DFT results

r2SCAN run on amorphous InGaZnO4 (cooled at 3 K/ps), In atom (with a share of the trapped electrons; neighbours O at 2.12, 2.19, 2.20, 2.28 and 2.28 Å; nearest metal In at 2.96 Å; 2.07 Å from the defect) at an O vacancy holding one H (charge -1; as H on metal; the missing O was bonded to 3 In; nearest metals In at 1.6 Å, In at 2.1 Å, In at 2.2 Å, Ga at 2.9 Å and Ga at 3.5 Å) (remark: such values missed their lab check, which had only other elements; a learned potential made the glass; metals trap two of the electrons, and in HSE06 such forms are almost never as stable as charge +1) finished: QCC C_Q for In-115 = 133 MHz, electric field gradient asymmetry parameter = 0.36